{"compound": "KBa3Sr4Ir4Ta4O24", "space_group": "P-3m1", "method": "DFT-r2SCAN", "crystallographic density D_x [g/cm^3]": 8.36, "formation energy with respect to competing phases [meV per atom]": 41, "cohesive energy [eV per atom]": 6.15, "DOS at the Fermi level [per eV per atom]": 0.16}
{"compound": "Rb5Ce2GdS8", "space_group": "C2/m", "method": "r²SCAN+rVV10", "formation energy with respect to competing phases [meV per atom]": 13}
{"compound": "(201)-oriented palladium(II) selenide surface", "space_group": "No. 131", "method": "DFT-r2SCAN", "remark": "perhaps lowered by a distortion", "surface energy γ [J m⁻²]": 0.57}
{"compound": "(C2H6)(S12)", "space_group": "No. 166", "method": "DFT-HSE06", "calculated minimum direct band gap [eV]": 3.47}
{"compound": "Ge2Si5H2", "space_group": "No. 6", "method": "r²SCAN+D4", "incompressibility [GPa]": 22}
{"compound": "zeta-niobium(V) oxide", "method": "DFT-r2SCAN", "crystallographic density D_x [g/cm^3]": 5.22, "formation energy with respect to competing phases [meV per atom]": -75, "cohesive energy [eV per atom]": 6.76, "observed": "density 5.29 g/cm³ (B, X-ray); Nb2O5 (phase not stated): cohesive energy 6.85 eV per atom (atomization enthalpy at 298 K, from measured heats, thermochemical cycle)"}
{"compound": "TaMg2BO6", "space_group": "No. 62", "method": "DFT-r2SCAN", "G-modulus [GPa]": 99, "elastic modulus [GPa]": 248}
{"compound": "BaCuAu", "space_group": "P63/mmc", "method": "r²SCAN+rVV10", "net magnetization [μ_B/atom]": 0.00}
{"compound": "NbAu2CuSe4", "space_group": "No. 111", "method": "DD-r²SCANH with spin-orbit coupling", "DD-r2SCANH minimum direct gap minus fundamental gap [eV]": 0.42}
{"compound": "Sn3PbO8", "space_group": "No. 15", "method": "r²SCAN+rVV10", "heat of formation [eV per atom]": -1.71}
{"compound": "Th7Sb6F10", "space_group": "No. 174", "method": "DFT-r2SCAN", "atomic volume [Å³ per atom]": 21.7}
{"compound": "(310)-oriented Co4Fe3Mn surface", "space_group": "No. 229", "method": "DFT-r2SCAN", "surface energy γ [J m⁻²]": 2.91}